First-principles data

According to r2SCAN with spin–orbit coupling, Hf2Pt2AlSb (I-42d, no. 122) has a magnitude of the valence-band spin splitting of 40 meV, a conduction-band spin splitting Δ_c of 10 meV and a spin-splitting parameter α of the conduction band of 0.18 eV Å. At the r²SCAN level, Ba2EuO3Br (P4/nmm) shows a calculated bandgap of 0.3 eV. At the r2SCAN+U level, CaFePuO6 (P-31c, no. 163) shows a magnetic moment on the iron atom of 3.96 μB, a magnetic moment on the plutonium atom of 1.20 μB and a magnetic moment on the oxygen atom of 0.05 μB. At the r²SCAN level, Ca2CuAuN (P21/m, no. 11) shows an ε_1 at 633 nm of 7.0 and an ε_2 at 633 nm of 9.6. At the HSE06 level, Be2CoBr6 (C2/c, no. 15) shows a calculated smallest direct band-gap energy E_g,dir of 3.96 eV. According to r²SCAN, Sr2AgGa3Ge4 (P-4m2) has a Ge 4s electron count per atom (filled states) of 1.4, an occupied Ge 4s band centre relative to E_F of -8.55 eV, a Ge 4p electron count per atom (filled states) of 3.0 and an occupied Ge 4p band centre relative to E_F of -3.22 eV. According to r²SCAN, Nb2Ni3Ge (P63/mmc, no. 194) has an avg. Bader charge (Nb) of 0.98 e, an avg. Bader charge (Ni) of -0.51 e and an avg. Bader charge (Ge) of -0.44 e. According to r²SCAN, FePd9Sn2 (P4/mmm, no. 123) has a Sn 5p electron count per atom (filled states) of 2.4 and an occupied Sn 5p band centre relative to E_F of -4.27 eV.